Calculated properties

crystal  space group  theory  result
Ba₂CaNbO₆H  No. 8  r2SCAN meta-GGA  ΔH_f -2.9 eV atom⁻¹
GaSnO₄B  No. 62  r2SCAN, averaged at 300 K  ⟨m_h*⟩ 1.79 m₀
LaNaGeS₄  No. 11  r2SCAN meta-GGA  ΔH_f -1.4 eV atom⁻¹
TaUFrO₆  No. 4  GGA-PBEsol  calculated smallest direct gap 1.83 eV